Calculated properties

t-HfO2 (001) slab in vacuum (P42/nmc, 6 cation layers), top and bottom surfaces each with 2 H2O added per 25 Å², Miller indices of the 3.6 × 3.6 × 5.2 Å cell by one-shot HSE06 on r²SCAN+rVV10 orbitals and geometries (remark: not checked against measurements; the film left that phase as it relaxed, and what it became depends on the search) -> surface excess energy per unit area relative to the parent crystal and gaseous H2O at 0 K, averaged over both sides -0.446 J m-2, total energy referenced to the bulk monoclinic (P21/c) crystal and isolated H2O molecules at T = 0 K 37.4 meV per cation
amorphous In-Zn oxide (In:Zn = 5:1), In atom (bonded to 4 O and 1 H; to 5 O without the defect; 2.24 Å from the defect) at an O vacancy holding one H (charge +1; as H on metal; the missing O was bonded to 4 In; nearest metals In at 2.0 Å, In at 2.4 Å, In at 2.4 Å, In at 2.9 Å and In at 3.4 Å) by r2SCAN meta-GGA (remark: such values missed their lab check, which had only other elements; a learned potential made the glass; the sign means little, as η is near 1) -> nuclear quadrupole interaction constant C_Q(¹¹⁵In) -250 MHz, EFG asymmetry parameter η 0.90
Pt (Fm-3m), Pt-site P at the energy barrier top for 1/6[11-2] shear on (111) by RPBE on r²SCAN geometries (remark: not checked against measurements; a lower structure may be missing) -> segregation energy at the site closest to the fault plane (negative = bound) -0.284 eV
clean Ge(111)-2×2 with adatoms, neutral S atom on Ge's site, 1.66 nm² cell by HSE06-D3(BJ)//r²SCAN+rVV10 (remark: r2SCAN+rVV10 missed its lab check) -> sixth-to-top-layer segregation energy for the threefold site, negative if favorable -2.18 eV, E_seg(6→3), negative = favourable -1.33 eV
beta-Ga2O3 (C2/m), N on O's site next to Zn on Ga's site, charge +3, spin 1/2, on the Ga site with 4 O at a mean 1.84 Å and the O site with 3 Ga at a mean 1.91 Å, about Cs symmetry, nucleus: Zn with 3 O at 1.85 to 1.92 Å, part of the defect, 2.35 Å from the atom with the most spin by HSE06 hybrid DFT (remark: the isotropic part lacks core polarization) -> a_iso(⁶⁷Zn) -6.95 MHz, ⁶⁷Zn anisotropic hyperfine constant b (A∥ = a + 2b) 2.72 MHz
HfZrO4 (Pc), W on Hf's site next to Y on Zr's site, polar orthorhombic phase, Hf and Zr in alternate (001) planes, charge -1, spin 1, about C1 symmetry, nucleus: W with 7 O at 1.96 to 2.28 Å, part of the defect and with the most spin by HSE06 hybrid DFT (remark: transition-metal guests' couplings missed their lab check; the orbital term is left out, and may be large; the isotropic part lacks core polarization; in a test radical the isotropic part was over 25% off the all-electron value) -> dipolar hyperfine constant T(¹⁸³W) (A∥ = A_iso + 2T) 9.71 MHz
fluorinated wurtzite ZnO(0001), with 5.6 bridging F per nm², recoil ejection of F from the surface, F sitting 0.01 Å below the top atom, 3-fold coordinated to substrate Zn, kicked straight out along the normal, lateral cell area 1.08 nm², 0 K by r²SCAN molecular dynamics (remark: not checked against measurements; the fragment may still share charge with the slab where its flight was stopped; not converged with the k-mesh) -> recoil energy at the ejection threshold 5.39 eV, recoil threshold energy normalised by the frozen-atom removal energy 0.99
gaseous AuCl3, name: gold trichloride by binary-encounter-Bethe (BEB) theory on G0W0 levels//ωB97X-D3(BJ) (remark: not checked against measurements) -> electron-impact total ionization cross section (TICS) at 100 eV 15.2 Å², electron-impact total ionization cross section (TICS) at 200 eV 12.1 Å², electron-impact total ionization cross section (TICS) at 500 eV 7.09 Å², electron-impact total ionization cross section (TICS) at 1000 eV 4.30 Å²
β-phase ZrF4(-111), ligand transfer F* + B(CH3)3 → CH3* + BF(CH3)2, which hands CH3 to a top Zr atom (originally bonded to 6 F), 1.80 nm² surface cell by RPBE//r²SCAN+rVV10 (remark: not checked against measurements) -> adsorption energy E_ads prior to reaction, with negative values for exothermic adsorption 0.27 eV, reaction energy from the separated reactants to the separated products 0.96 eV, energy of the adsorbed product state with respect to the separated reactants 1.34 eV, desorption energy of the product molecule -0.38 eV
bilayer of H-WSTe (S-W-Te from the bottom) on H-WSTe (Te-W-S from the bottom) in AbA AbA stacking, stacking notation starts at the bottom, capitals mark anions by HSE06-D3(BJ) on r²SCAN+rVV10 geometries (remark: not checked against measurements; sensitive to the layer spacing, which this method didn't relax) -> relative stacking energy (AbA BcB set to zero) 148.39 meV per unit cell
rupture of the Si–N linkage of Si(CH3)(NH2)2-NHSiH3 (a molecular model of SiCN) on attack by HF together with H3PO4 in water, 3 additional explicit water molecules, 1 M preassociated etchant, alternative associative pathway, not the lowest path found by PBE0-D3(BJ)/SMD//B3LYP-D4 (remark: this method missed its lab check; ωB97M-V's Si-N barriers are far below those from measured etch rates) -> ΔG‡ at 25 °C (maximum rise in G from the reactants or any prior minimum) 48.6 kJ mol⁻¹
nitrided SiO2 on Si(001), Si atom (bonded to 1 O at 1.66 Å, 1 N at 1.70 Å and 2 Si at 2.33 to 2.42 Å; bonded to the added N; 1.1 Å into the Si from the interface) at a regular Si-Si bond with added N (charge -1; 1.0 Å into the Si from the interface) in a stack by r²SCAN ΔSCF on HSE06 geometries (remark: atoms' shifts narrowly missed their lab check; one small model of the interface; the frozen core made Si's shifts 12% too large in test molecules) -> Si 2p core-level shift relative to the mean binding energy inside defect-free Si 0.96 eV